SnSb2Te4 [R-3m], sheet, 1 layer | LDA | valence band maximum below the vacuum level: 5.02 eV